Relaxed structures from a DFT study of these cases:
- an As dangling bond (backed by one As, one Ga and one In) with added NH2 near the interface of Al2O3 on As-terminated In0.5Ga0.5As(001)
- an As dangling bond (backed by one As, one Ga and one In) near the interface of Al2O3 on As-terminated In0.5Ga0.5As(001)

They can include metastable forms and reference structures, such as a clean host or a free molecule. Learned potentials proposed many of the starting structures, and made any amorphous part.

A periodic cell (Al58As56Ga24H5In24NO81, charge -1, net moment 1 μB), relaxed in r2SCAN:
249
Lattice="11.849 0 0 0 11.7451 0 -0.5169 -0.4714 31.2563" pbc="T T T"
As 4.019 4.714 0.11
As 1.061 0.734 0.272
As 8.24 7.667 0.298
As 8.459 1.81 0.384
As 10.668 4.711 0.415
H 5.232 5.591 0.37
As 0.625 6.443 0.511
As 3.58 9.329 0.6
As 9.795 9.542 0.795
In 6.007 2.678 1.307
In 5.904 8.672 1.538
In 11.811 2.664 1.628
Ga 2.786 11.43 1.622
Ga 8.767 11.599 1.803
Ga 2.63 5.693 1.86
Ga 9.046 5.791 1.895
In 11.759 8.429 2.118
As 4.294 1.28 2.932
As 7.405 4.228 3.028
As 4.257 7.129 3.149
As 7.381 10.075 3.236
As 10.231 1.258 3.264
As 1.501 4.051 3.289
As 1.52 10.06 3.329
As 10.152 7.077 3.628
Ga 2.987 2.658 4.611
Ga 8.757 2.743 4.581
In 5.794 5.6 4.608
In 5.754 11.599 4.604
Ga 2.927 8.57 4.686
In -0.032 5.498 4.845
Ga 8.713 8.64 4.812
In 11.748 11.513 4.772
As 1.573 1.247 6.145
As 7.392 1.28 6.097
As 4.251 4.143 6.153
As 10.077 4.121 6.206
As 1.537 7.117 6.174
As 7.327 7.106 6.164
As 4.234 10.096 6.151
As 10.117 10.08 6.236
In -0.089 2.676 7.604
In 5.832 2.703 7.641
Ga 2.869 5.63 7.598
Ga 8.735 5.674 7.614
In -0.105 8.567 7.639
In 5.79 8.613 7.643
Ga 2.869 11.524 7.639
Ga 8.742 11.579 7.608
As 4.22 1.249 9.129
As 10.126 1.255 9.086
As 1.472 4.201 9.072
As 7.384 4.222 9.113
As 4.188 7.112 9.082
As 10.098 7.131 9.106
As 1.483 10.066 9.106
As 7.394 10.107 9.094
Ga 2.834 2.745 10.537
Ga 8.781 2.755 10.523
In -0.167 5.63 10.549
Ga 2.824 8.557 10.548
In 5.755 5.672 10.583
Ga 8.749 8.648 10.562
In -0.133 11.537 10.556
In 5.821 11.543 10.614
As 1.427 1.331 11.999
As 7.418 1.354 12.03
As 1.407 7.113 12.011
As 7.347 7.176 12.015
As 4.223 9.999 12.004
As 4.163 4.192 12.07
As 10.118 4.153 12.061
As 10.121 10.112 12.056
Ga 2.83 11.541 13.306
Ga 8.696 5.665 13.405
Ga 8.807 -0.063 13.487
Ga 2.708 5.621 13.491
In -0.147 8.602 13.508
In -0.129 2.736 13.611
In 5.833 2.792 13.556
In 5.79 8.59 13.604
As 4.162 1.212 14.794
As 1.45 10.215 14.82
As 4.032 7.074 14.942
As 9.997 7.104 14.874
As 7.448 10.236 14.893
As 7.34 4.387 15.056
As 10.151 1.307 15.164
As 1.411 4.207 15.153
Ga 8.812 8.748 16.318
Ga 2.871 8.826 16.267
In 5.653 -0.237 16.359
Ga 2.798 2.479 16.418
Ga 8.713 2.907 16.469
In 11.544 5.754 16.487
In 5.544 5.688 16.588
In -0.069 11.477 16.624
As 0.775 7.945 17.506
As 6.596 7.96 17.506
H 8.42 0.318 17.756
As 2.127 0.555 17.806
As 7.314 1.356 17.764
As 4.553 3.495 17.78
As 10.662 9.432 17.938
As 4.673 9.584 17.856
As 9.956 4.531 18.245
H 1.103 7.657 18.958
Al 2.976 3.992 19.423
O 9.598 -0.216 19.733
O 1.375 4.704 19.726
Al -0.197 3.784 19.85
O 6.856 5.929 19.824
O -0.03 1.997 19.944
Al 6.898 7.883 19.901
Al 8.61 5.747 19.978
Al 1.545 1.093 20.078
Al 7.44 1.78 20.186
O 6.921 9.659 20.173
O 4.517 0.409 20.299
O 8.747 7.526 20.397
Al 10.378 1.088 20.491
O 9.104 2.37 20.515
O 3.79 5.216 20.528
Al 8.315 10.71 20.509
O 2.71 2.54 20.627
Al 5.612 10.871 20.619
Al 4.478 2.03 20.721
O 6.089 2.845 20.692
Al 5.445 5.792 20.864
O 7.114 0.206 20.953
Al 2.098 5.897 21.008
O 5.426 7.561 21.068
O 1.104 -0.068 21.289
O 2.605 7.575 21.379
O 11.116 3.902 21.575
O 8.714 5.003 21.611
O 0.352 6.441 21.556
Al 9.815 8.294 21.656
O -0.339 8.941 21.829
O 9.098 9.922 21.883
Al 9.297 3.359 22.013
Al 4.116 8.366 21.991
O 4.702 10.086 21.997
O 10.467 0.792 22.27
Al 6.149 3.377 22.448
O 6.203 5.177 22.392
Al 1.05 7.9 22.363
Al 0.605 10.451 22.372
O 4.387 2.722 22.462
O 1.958 4.825 22.47
Al 0.151 5.046 22.597
O 7.762 2.595 22.652
Al 2.693 3.263 22.722
Al 7.885 5.948 22.925
O 9.261 7.215 22.983
O 1.891 9.443 23.021
Al 9.68 10.909 23.234
Al 11.386 1.904 23.311
O 1.21 2.499 23.273
Al 4.75 11.032 23.564
O 10.064 3.044 23.665
O 4.074 7.758 23.693
O 5.845 0.797 23.753
O 11.363 10.776 23.818
O 8.431 0.109 24.031
O 1.214 7.315 24.046
O 3.492 0.577 24.094
Al 7.408 1.558 24.055
O 7.055 7.139 24.175
O 6.086 3.185 24.298
O 11.391 5.225 24.273
Al 4.601 1.994 24.45
O 8.268 4.904 24.394
O 6.09 10.065 24.351
Al 2.545 8.601 24.541
O 9 9.517 24.513
O 3.202 3.364 24.59
Al 8.755 7.794 24.601
Al 5.369 7.218 24.756
O 3.718 10.02 24.82
Al 9.924 4.335 24.888
O -0.043 1.456 24.978
Al 7.657 10.524 24.962
Al 6.658 4.621 25.143
Al 1.485 2.466 25.172
O 5.116 5.513 25.267
Al 0.808 6.08 25.278
Al -0.168 -0.22 25.388
Al 2.972 -0.237 25.646
Al 3.581 4.673 25.798
O 7.792 1.683 25.882
O 2.477 5.975 25.892
O 1.314 10.813 25.936
O 9.485 7.051 25.954
Al 5.261 9.892 25.97
O 2.414 1.379 26.237
O 0.93 3.798 26.166
O 4.896 2.062 26.281
O 5.291 8.131 26.276
O 2.186 8.505 26.293
O 9.81 3.493 26.432
O 10.278 0.111 26.454
Al 9.446 1.71 26.617
O 7.038 10.292 26.586
O 6.798 4.101 26.788
O 0.268 6.763 26.815
O 4.371 11.184 26.835
Al 6.489 2.347 26.914
Al 10.582 7.58 27.186
O 11.097 9.298 27.219
Al 1.093 9.617 27.333
O 3.389 3.927 27.439
Al 2.098 7.043 27.44
Al 3.409 2.111 27.518
Al 1.066 3.751 27.922
Al 5.182 7.67 28.014
Al 10.558 10.865 27.953
O 3.79 6.607 28.199
Al 9.647 3.76 28.308
Al 7.59 10.1 28.261
O 9.293 2 28.366
Al 6.712 4.897 28.365
O 6.565 6.636 28.401
O 0.39 11.185 28.367
O 8.298 8.557 28.475
O 6.8 2.134 28.624
O 1.753 2.186 28.562
O 11.315 4.162 28.647
O 1.606 5.411 28.64
O 1.73 8.499 28.636
O 8.969 11.186 28.636
Al 4.682 11.296 28.61
O 4.676 9.222 28.715
O 8.419 4.955 28.781
O 10.295 6.774 28.755
O 4.351 1.403 28.859
Al 3.543 5.002 28.973
O 6.464 11.271 29
Al 8.413 6.907 29.092
O 2.914 11.069 29.13
O 5.309 4.218 29.155
Al 1.502 0.508 29.329
Al 7.957 0.863 29.275
Al -0.14 5.787 29.356
Al 3.039 9.309 29.55
H 9.682 9.357 29.731
Al 5.423 2.5 29.783
N 10.326 9.215 30.503
H 10.896 10.057 30.665

A periodic cell (Al58As56Ga24H5In24NO81, charge -1, net moment 1 μB), relaxed in r2SCAN:
249
Lattice="11.849 0 0 0 11.7451 0 -0.5169 -0.4714 31.2563" pbc="T T T"
N 11.008 9.528 0.035
As 1.018 0.791 0.237
As 7.935 2.234 0.19
As 4.14 4.64 0.158
As 8.048 7.661 0.233
As 10.573 4.695 0.352
H 5.252 5.652 0.393
As 0.684 6.264 0.468
As 3.456 9.335 0.61
As 9.312 9.637 1.051
Ga 8.374 0.111 1.599
In 11.733 2.697 1.617
In 5.742 8.639 1.588
Ga 2.68 11.444 1.628
In 5.727 2.908 1.694
Ga 8.97 5.873 1.81
In 0.091 8.449 1.79
Ga 2.631 5.573 1.888
As 4.114 1.273 3.032
As 10.007 1.311 3.105
As 7.38 4.378 3.135
As 4.14 7.106 3.178
As 7.229 10.127 3.192
As 1.39 4.043 3.32
As 1.401 10.1 3.304
As 10.172 7.273 3.399
Ga 8.681 2.79 4.587
In 5.651 11.609 4.649
In 11.537 11.555 4.645
Ga 2.824 2.659 4.7
In 11.671 5.611 4.745
In 5.701 5.672 4.703
Ga 2.8 8.591 4.682
Ga 8.648 8.694 4.71
As 1.394 1.212 6.121
As 7.314 1.31 6.088
As 7.303 7.174 6.147
As 4.152 4.152 6.172
As 10.017 4.182 6.166
As 1.429 7.129 6.155
As 4.125 10.094 6.152
As 10.019 10.109 6.196
In 11.674 2.724 7.589
Ga 2.776 5.657 7.601
Ga 8.671 5.7 7.606
In 5.733 8.646 7.636
In 11.656 8.603 7.616
Ga 2.75 11.528 7.627
Ga 8.663 11.603 7.601
In 5.754 2.719 7.654
As 4.127 1.253 9.105
As 10.054 1.284 9.07
As 1.397 4.219 9.07
As 7.318 4.244 9.106
As 4.126 7.133 9.064
As 10.03 7.155 9.092
As 1.397 10.072 9.108
As 7.327 10.137 9.093
Ga 2.773 2.764 10.531
Ga 8.712 2.771 10.522
In 11.614 5.657 10.545
Ga 2.762 8.57 10.544
In 5.687 5.69 10.581
Ga 8.691 8.667 10.557
In 5.745 11.569 10.606
In 11.644 11.564 10.552
As 1.376 1.342 11.992
As 7.357 1.363 12.027
As 1.357 7.12 12.012
As 7.29 7.19 12.008
As 4.167 10.009 11.999
As 4.109 4.199 12.069
As 10.064 4.164 12.055
As 10.067 10.119 12.051
Ga 2.782 -0.191 13.309
Ga 8.643 5.677 13.4
Ga 8.766 -0.053 13.478
Ga 2.666 5.631 13.494
In -0.19 8.619 13.507
In -0.174 2.745 13.607
In 5.79 2.809 13.557
In 5.74 8.601 13.603
As 4.131 1.216 14.797
As 1.418 10.218 14.828
As 9.958 7.109 14.869
As 7.407 10.243 14.887
As 3.992 7.079 14.953
As 7.308 4.39 15.058
As 10.118 1.301 15.153
As 1.379 4.209 15.155
Ga 2.846 8.836 16.285
Ga 8.776 8.754 16.308
In 5.627 -0.23 16.371
Ga 2.773 2.482 16.424
Ga 8.714 2.917 16.46
In 11.518 5.764 16.481
In 5.525 5.695 16.584
In -0.098 11.483 16.624
As 0.742 7.954 17.51
As 6.576 7.961 17.517
H 8.42 0.312 17.734
As 2.113 0.552 17.807
As 7.318 1.355 17.759
As 4.551 3.483 17.78
As 10.624 9.436 17.932
As 4.662 9.587 17.879
As 9.978 4.528 18.264
H 1.055 7.648 18.962
Al 3.002 3.993 19.436
O 9.626 -0.214 19.741
O 1.406 4.707 19.747
O 6.889 5.925 19.832
Al -0.17 3.79 19.861
Al 6.926 7.877 19.906
O 0.005 2.001 19.967
Al 8.646 5.743 19.972
Al 1.576 1.09 20.087
Al 7.482 1.771 20.175
O 6.952 9.652 20.178
O 4.541 0.403 20.308
O 8.775 7.52 20.409
Al 10.415 1.083 20.499
O 9.146 2.363 20.523
O 3.825 5.207 20.55
Al 8.348 10.701 20.511
Al 5.642 10.867 20.616
Al 4.518 2.03 20.708
O 2.738 2.54 20.659
O 6.132 2.84 20.692
Al 5.482 5.785 20.876
O 7.147 0.201 20.953
Al 2.132 5.887 21.032
O 5.462 7.552 21.085
O 1.148 -0.075 21.298
O 2.64 7.564 21.401
O 11.154 3.903 21.591
O 8.755 4.995 21.604
O 0.39 6.436 21.593
Al 9.857 8.282 21.658
O -0.296 8.937 21.847
O 9.137 9.905 21.882
Al 9.347 3.359 22.014
Al 4.152 8.363 22.001
O 4.753 10.078 22.011
O 10.509 0.769 22.279
Al 6.195 3.364 22.446
O 6.251 5.168 22.403
Al 1.09 7.895 22.387
Al 0.659 10.444 22.38
O 4.431 2.704 22.465
O 1.991 4.802 22.487
O 7.811 2.59 22.647
Al 0.191 5.033 22.622
Al 2.72 3.227 22.694
Al 7.941 5.941 22.913
O 9.306 7.202 22.992
O 1.943 9.438 23.035
Al 9.743 10.882 23.224
Al 11.424 1.876 23.33
O 1.251 2.454 23.285
Al 4.813 11.02 23.574
O 5.902 0.79 23.729
O 10.113 3.03 23.673
O 4.114 7.761 23.705
O 11.418 10.764 23.83
O 8.486 0.058 24.021
Al 7.485 1.515 24.01
O 3.547 0.554 24.1
O 1.247 7.328 24.081
O 7.102 7.103 24.215
O 6.123 3.191 24.296
O 11.442 5.213 24.305
Al 4.645 1.986 24.412
O 8.328 4.896 24.376
O 6.156 10.065 24.384
O 9.071 9.475 24.531
O 3.235 3.336 24.584
Al 8.82 7.754 24.626
Al 2.597 8.603 24.558
Al 5.405 7.223 24.77
O 3.782 10.009 24.844
Al 9.968 4.321 24.898
O -0.013 1.437 25.008
Al 7.738 10.487 24.987
Al 6.689 4.666 25.084
Al 1.545 2.432 25.18
O 5.126 5.517 25.245
Al 0.835 6.099 25.311
Al -0.121 -0.246 25.407
Al 3.034 -0.255 25.659
O 7.901 1.697 25.803
Al 3.612 4.65 25.779
O 2.502 5.948 25.918
O 1.37 10.783 25.936
O 9.564 7.015 25.978
Al 5.334 9.889 25.996
O 4.948 2.017 26.24
O 1 3.747 26.191
O 2.471 1.347 26.26
O 5.333 8.129 26.296
O 2.248 8.478 26.313
O 9.87 3.486 26.447
O 10.323 0.074 26.486
Al 9.528 1.703 26.603
O 7.134 10.266 26.622
O 6.838 4.131 26.727
Al 6.561 2.371 26.754
O 0.311 6.743 26.884
O 4.433 11.163 26.869
Al 10.608 7.582 27.245
O 11.16 9.285 27.269
Al 1.154 9.594 27.339
O 3.503 3.891 27.423
Al 3.513 2.073 27.518
Al 2.164 7.016 27.462
Al 1.135 3.7 27.936
Al 5.225 7.659 28.03
Al 10.631 10.86 28
O 3.856 6.569 28.23
Al 9.711 3.734 28.326
Al 6.781 4.899 28.312
Al 7.711 10.053 28.304
O 9.384 1.963 28.37
O 6.898 2.07 28.415
O 6.625 6.636 28.364
O 8.46 8.515 28.434
O 0.476 11.166 28.375
O 1.858 2.166 28.585
O -0.466 4.137 28.639
Al 4.767 11.275 28.639
O 8.489 4.967 28.726
O 1.707 5.345 28.656
O 1.788 8.481 28.652
O 4.726 9.199 28.76
O 9.067 11.155 28.755
O 4.465 1.391 28.887
O 10.388 6.805 28.853
Al 3.644 4.93 28.953
O 6.556 11.223 29.017
Al 8.45 6.888 29.098
Al 7.996 0.856 29.217
O 5.429 4.172 29.162
O 2.994 11.074 29.172
Al 1.573 0.5 29.34
Al -0.043 5.748 29.328
Al 3.083 9.308 29.574
Al 5.667 2.437 29.701
H 10.462 8.574 30.395
H 10.897 9.999 31.188

A periodic cell (Al58As56Ga24H5In24NO81), relaxed in r2SCAN:
249
Lattice="11.849 0 0 0 11.7451 0 -0.5169 -0.4714 31.2563" pbc="T T T"
As 7.927 2.185 0.211
As 4.152 4.761 0.206
As 8.259 7.865 0.166
As 1.07 0.884 0.263
H 5.266 5.791 0.335
As 10.761 4.968 0.383
As 9.805 9.859 0.443
As 0.76 6.665 0.493
As 3.534 9.421 0.641
In 5.899 8.819 1.483
Ga 8.611 0.177 1.65
In 0.037 2.885 1.564
Ga 2.756 11.552 1.61
In 5.757 3.042 1.688
Ga 9.083 6.05 1.813
Ga 2.696 5.831 1.903
In 11.705 8.714 1.967
As 4.196 1.375 3.026
As 10.17 1.49 3.08
As 7.458 4.516 3.082
As 7.421 10.252 3.102
As 4.29 7.288 3.157
As 1.512 4.212 3.296
As 1.485 10.221 3.307
As 10.182 7.333 3.534
In 5.797 -0.023 4.59
Ga 8.76 2.925 4.552
In 11.663 -0.036 4.654
Ga 2.926 2.794 4.677
In 5.791 5.802 4.682
Ga 2.904 8.718 4.664
In -0.045 5.71 4.787
Ga 8.727 8.832 4.766
As 1.491 1.373 6.123
As 7.409 1.438 6.06
As 4.237 10.23 6.111
As 4.247 4.277 6.154
As 10.093 4.298 6.154
As 1.539 7.266 6.156
As 7.354 7.309 6.159
As 10.116 10.262 6.19
Ga 2.845 -0.094 7.599
Ga 8.739 -0.017 7.597
In -0.114 2.839 7.603
In 5.831 2.829 7.636
Ga 2.861 5.765 7.595
Ga 8.737 5.821 7.595
In -0.113 8.724 7.608
In 5.78 8.767 7.652
As 4.208 1.361 9.09
As 10.122 1.389 9.072
As 1.471 4.331 9.062
As 7.391 4.35 9.087
As 4.193 7.233 9.066
As 10.108 7.266 9.075
As 1.484 10.191 9.082
As 7.399 10.249 9.082
In -0.136 -0.091 10.544
Ga 2.83 2.853 10.522
Ga 8.771 2.872 10.52
In -0.175 5.753 10.542
Ga 2.82 8.668 10.536
In 5.806 -0.083 10.605
In 5.754 5.78 10.577
Ga 8.748 8.761 10.55
As 1.434 1.43 11.984
As 7.414 1.455 12.019
As 10.121 4.256 12.046
As 1.411 7.218 11.997
As 7.358 7.273 12
As 4.228 10.094 11.986
As 10.13 10.207 12.04
As 4.169 4.283 12.052
Ga 2.83 -0.121 13.297
Ga 8.694 5.75 13.407
Ga 8.801 0.017 13.479
Ga 2.708 5.708 13.477
In -0.151 8.685 13.512
In -0.133 2.824 13.6
In 5.826 2.874 13.561
In 5.792 8.674 13.593
As 4.167 1.274 14.79
As 1.465 10.285 14.813
As 4.043 7.147 14.925
As 10.006 7.17 14.879
As 7.453 10.302 14.887
As 10.156 1.372 15.143
As 1.42 4.28 15.136
As 7.346 4.452 15.055
Ga 8.817 8.81 16.323
Ga 2.878 8.882 16.269
In 5.658 -0.179 16.365
Ga 2.804 2.546 16.411
Ga 8.718 2.956 16.469
In 11.548 5.798 16.494
In -0.064 -0.21 16.612
In 5.534 5.74 16.58
As 0.789 7.991 17.496
As 6.612 7.987 17.511
H 8.443 0.35 17.738
As 2.135 0.607 17.796
As 7.334 1.386 17.761
As 4.566 3.536 17.764
As 10.679 9.485 17.935
As 4.7 9.622 17.86
As 9.988 4.504 18.231
H 1.129 7.715 18.947
Al 2.986 3.927 19.444
O 1.38 4.632 19.743
O 9.569 -0.295 19.751
O 6.853 5.873 19.816
Al -0.188 3.704 19.851
Al 6.895 7.817 19.913
O -0.03 1.913 19.973
Al 8.611 5.685 19.965
Al 1.552 1.019 20.106
Al 7.436 1.722 20.199
O 6.909 9.582 20.211
O 4.472 0.329 20.32
O 8.753 7.457 20.402
Al 10.376 0.994 20.509
O 9.115 2.288 20.518
Al 8.293 10.639 20.546
O 3.79 5.137 20.57
Al 5.58 10.789 20.606
O 2.715 2.475 20.671
O 6.063 2.77 20.709
Al 4.469 1.935 20.784
O 7.08 0.143 20.938
Al 5.449 5.716 20.873
Al 2.094 5.816 21.042
O 5.423 7.483 21.081
O 1.123 -0.159 21.309
O 2.598 7.495 21.413
O 11.103 3.854 21.558
O 8.712 4.923 21.588
O 0.35 6.373 21.587
Al 9.814 8.216 21.672
O -0.348 8.872 21.883
O 9.085 9.832 21.906
Al 9.315 3.288 22.002
Al 4.112 8.286 22.008
O 4.691 10.006 22.004
O 10.477 0.662 22.282
O 6.219 5.099 22.4
Al 1.043 7.82 22.41
Al 0.609 10.384 22.422
O 4.386 2.629 22.509
Al 6.156 3.299 22.465
O 1.932 4.717 22.488
O 7.768 2.511 22.634
Al 0.134 4.966 22.607
Al 2.664 3.154 22.738
Al 7.909 5.86 22.912
O 9.254 7.131 22.995
O 1.881 9.357 23.068
O 1.193 2.359 23.317
Al 9.701 10.786 23.263
Al 11.371 1.748 23.371
O 10.077 2.935 23.645
Al 4.76 10.944 23.572
O 4.074 7.687 23.711
O 5.864 0.716 23.752
O 11.371 10.711 23.887
O 8.438 -0.017 24.024
Al 7.452 1.449 24.022
O 3.502 0.486 24.098
O 1.218 7.213 24.093
O 7.064 6.998 24.24
O 6.101 3.124 24.315
O 11.397 5.118 24.292
Al 4.602 1.914 24.421
O 8.305 4.805 24.361
O 6.093 9.965 24.361
O 3.185 3.278 24.597
Al 8.772 7.673 24.636
Al 2.546 8.514 24.573
O 9.001 9.397 24.554
Al 5.364 7.157 24.777
O 3.722 9.94 24.843
Al 9.935 4.213 24.879
Al 7.662 10.421 24.98
O -0.096 1.364 25.07
Al 6.668 4.618 25.087
Al 1.465 2.372 25.2
O 5.098 5.448 25.251
Al 0.829 5.941 25.315
Al -0.214 -0.331 25.515
Al 2.967 -0.317 25.652
O 7.872 1.623 25.82
Al 3.596 4.583 25.788
O 2.503 5.891 25.932
O 9.524 6.917 25.975
Al 5.256 9.831 25.986
O 1.323 10.733 25.97
O 4.899 1.967 26.247
O 0.955 3.74 26.181
O 2.418 1.299 26.252
O 5.288 8.066 26.301
O 2.201 8.421 26.33
O 9.841 3.382 26.428
O 10.274 -0.049 26.611
O 7.008 10.269 26.603
Al 9.498 1.567 26.663
Al 6.523 2.321 26.732
O 6.809 4.083 26.736
O 0.303 6.619 26.875
O 4.352 11.111 26.864
Al 10.629 7.482 27.182
O 11.142 9.177 27.248
O 3.469 3.839 27.437
Al 1.104 9.545 27.357
Al 3.454 2.026 27.505
Al 2.125 6.963 27.457
Al 1.066 3.663 27.939
Al 5.178 7.6 28.031
Al 9.656 3.708 28.245
O 3.807 6.511 28.247
Al 6.738 4.837 28.329
Al 7.572 10.059 28.274
Al 10.53 10.581 28.286
O 6.816 2.026 28.407
O 9.305 1.965 28.408
O 6.572 6.574 28.402
O 8.327 8.518 28.37
O 0.418 11.063 28.422
O 1.779 2.117 28.558
O 11.314 4.103 28.64
Al 4.677 11.233 28.629
O 8.451 4.924 28.732
O 1.658 5.256 28.713
O 1.738 8.409 28.673
O 8.888 11.186 28.688
O 10.336 6.774 28.812
O 4.663 9.133 28.753
O 4.37 1.351 28.899
Al 3.581 4.879 28.959
Al 8.416 6.886 29.015
O 6.425 11.193 29.051
Al 7.927 0.852 29.2
O 5.386 4.108 29.191
O 2.926 11.016 29.16
Al 1.51 0.446 29.301
Al -0.127 5.699 29.372
Al 3.036 9.254 29.563
Al 5.597 2.366 29.675
H 10.872 8.636 29.969
N 10.524 9.585 30.12
H 11.283 10.085 30.613
